{"compound": "amorphous InGaZnO4 of low density (5.53 g/cm³)", "system": "O atom (bonded to 2 In and 1 Zn; 3.05 Å from the defect) at an O vacancy holding two H (charge +2; as one H on metal and a hydroxyl; the missing O was bonded to 3 In and 1 Ga; nearest metals Ga at 1.9 Å, In at 2.3 Å, In at 2.4 Å, In at 2.6 Å and In at 3.5 Å)", "method": "r²SCAN", "remark": "not checked against measurements; a learned potential made the glass; includes a lasting rearrangement of the glass; without the cell's charged background, about 0.2 eV higher per unit of positive charge; with the core hole its sign may differ", "O 1s binding energy shift in the initial-state approximation, relative to the O mean in the pristine film [eV]": -0.16, "initial-state chemical shift of the O 1s XPS binding energy from the same atom's defect-free value [eV]": 0.10}
{"compound": "amorphous Ga-Zn oxide (Ga:Zn = 2:1)", "system": "O atom (bonded to 2 Ga and 1 Zn; 2.53 Å from the defect) at an O vacancy holding two H (charge +2; as one H on metal and a hydroxyl; the missing O was bonded to 3 Ga; nearest metals Ga at 1.6 Å, Ga at 2.0 Å, Ga at 2.3 Å, Zn at 3.1 Å and Ga at 3.2 Å)", "method": "r²SCAN", "remark": "not checked against measurements; a learned potential made the glass; without the cell's charged background, about 0.2 eV higher per unit of positive charge; with the core hole its sign may differ", "O 1s binding energy shift in the initial-state approximation, relative to the O mean in the pristine film [eV]": 0.22, "initial-state chemical shift of the O 1s XPS binding energy from the same atom's defect-free value [eV]": 0.14}